Computed values

1. gas-phase dissociation AuMe(C2H4) → Au(C2H4) + CH3: ωB97M-V//ωB97X-D3(BJ) (remark: not checked against measurements) D_0 3.29 eV